DFT results

## MnGaN2 (I-42d, no. 122)
r²SCAN results
remark: the magnetic order is undecided
largest atomic moment: 3.09 μB
magnetisation: 0.00 T
size of the spin polarisation at Fermi level: 0.00 %

## CoOs3Si4 (Im-3m, no. 229)
r²SCAN results
remark: the magnetic order is undecided
largest atomic moment: 1.10 μB
magnetisation: 0.11 T
size of the spin polarisation at Fermi level: 53 %
lead of parallel spins over the best other order: 3 meV per magnetic atom

## Ag3CuRh2O6 (C2/m, no. 12)
r²SCAN results
largest atomic moment: 0.87 μB
magnetisation: 0.00 T
size of the spin polarisation at Fermi level: 0.00 %
lead of parallel spins over the best other order: -8 meV per magnetic atom

## VO2 (Imma)
r2SCAN+U results
largest atomic moment: 0.86 μB
magnetisation: 0.35 T
size of the spin polarisation at Fermi level: 100 %
lead of parallel spins over the best other order: 21 meV per magnetic atom